Simulation summary

## copper aluminium ditelluride, isolated sheet
DFT (r2SCAN) results
cell parameter a: 4.100 Å
b: 4.108 Å
thickness between the outermost atoms: 3.377 Å

## Hf-Ir compound Hf2Ir in I4/mmm, (001) facet, t_film = 15.6 Å
MVS results
density of states N(E) averaged over approximately E_F ± 0.2 eV: 0.657 states/eV per atom

## Nb-Mo compound NbMo8 in I4/mmm, neutral interstitial C, supercell size: 27 atoms, chemical potential limit: Nb-rich
rev-vdW-DF2 results
remark: doubtful: it includes the strain energy of another functional's geometry
formation enthalpy: 1.0 eV

## lanthanum magnesium silicide La2Mg5Si3 in P4mm
DFT-PBEsol results
atomic volume: 22 A^3/atom

## In2ZnSSe3 in P1, substitutional Br impurity at the Se site (site 2 of 3), site fraction 1/15
hybrid DFT (HSE06) results
remark: doubtful: it includes the strain energy of another functional's geometry
substitution energy: 1.2 eV

## gold aluminum germanide Au16Al7Ge in Cmmm, pair arrangement: intermediate
DFT (LDA) results
remark: doubtful: it includes the strain energy of another functional's geometry
energy change ΔE on forming the pair from isolated defects: 0.011 eV

## calcium nickel germanide CaNiGe in P4/nmm, (100) facet, t_film = 10.3 Å
hybrid DFT (HSE06) results
work function φ: 3.3 eV

## V-Ni compound V7Ni in I4/mmm, substitutional Cu impurity at the Ni site, site fraction 1/4
DFT-PBEsol results
substitution energy: 0.9 eV

## nickel tin antimonide Ni2SnSb in P-6m2, (11-20) facet, t_film = 9.8 Å
hybrid DFT (HSE06) results
density of states N(E) averaged over approximately E_F ± 0.2 eV: 0.454 states/eV per atom

## InSb2S4F, substitutional Ge impurity at the Sb site (5-fold site) in a sheet, site fraction 1/8
EV93 results
remark: doubtful
conduction band minimum below the vacuum level: 4.5 eV

## La-Pd-Ga compound La2PdGa10, (101) slab, ~13 Å thick, indexed on the ordered crystal's axes, outermost Ga replaced by Ge
HSE12s results
calculated bandgap energy: 0.0 eV

## Ti-Zn-Ga compound Ti12ZnGa3 in P4/mmm, neutral antisite Zn on the Ti sublattice (site 2 of 5), supercell of 32 atoms
DFT (r2SCAN) results
mean radial displacement of the defect's first coordination shell (positive outward): -0.035 Å
maximum change in position of a host atom: 0.127 Å

## Pt-Pd-Bi compound Pt4Pd4Bi in I4/mmm
DFT (r2SCAN) results
calculated bandgap energy: 0.0 eV

## CaTi2O4 in Cmcm, Mg substituting for Ti, 1 in 12
hybrid DFT (HSE06) results
density of states N(E) averaged over approximately E_F ± 0.4 eV: 0.041 states/eV per atom

## MgPb2S2Se in P-3m1, (11-20) surface, 8.1 Å film
hybrid DFT (HSE06) results
specific surface energy: 0.2 J/m2

## gallium(I) chloride in C2/m, neutral antisite Cl on the Ga sublattice, supercell of 32 atoms
B3LYP results
largest on-site spin moment: 0.136 Bohr magnetons